DFT results

Crystal	Symmetry	Case	Functional	Remark	κ_L at 300 K with 1 × 10¹⁷ defects/cm³ [W m⁻¹ K⁻¹]	k_L (300 K, defect conc. 1e18 cm⁻³) [W m⁻¹ K⁻¹]	300 K lattice thermal conductivity at a defect density of 1E19 cm-3 [W m⁻¹ K⁻¹]	Phonon thermal conductivity at 300 K and a defect density of 1 × 10²⁰ cm⁻³ [W m⁻¹ K⁻¹]
4H-SiC	P63mc	interstitial N, 4H polytype, charge -1, no free-carrier scattering, averaged over directions	HSE06 (partly with r2SCAN force constants) + T-matrix and Boltzmann transport	the same calculation in r2SCAN missed its lab check on dopants that give free carriers; the defect's scattering is probably a little low; from a small supercell, whose images affect the defect strongly	468	446	353	180